Calculated properties

HfO2 (Pca21), Ti on Hf's site next to a vacancy of O, charge +1, spin 1/2, on the O site with 4 Hf at a mean 2.18 Å, about C1 symmetry, nucleus: Ti with 6 O at 1.91 to 2.30 Å, part of the defect and with the most spin / PBEsol on HSE06 geometries (remark: transition-metal guests' couplings missed their lab check; much of the isotropic part may be the PAW potential's error; the electron may be partly the host's own; the orbital term is left out, and may be large) / isotropic hyperfine parameter a for ⁴⁷Ti 13.4 MHz